When PbHgSeTe [P-6m2] is calculated with optB88-vdW, the formation energy is -0.1 eV/atom.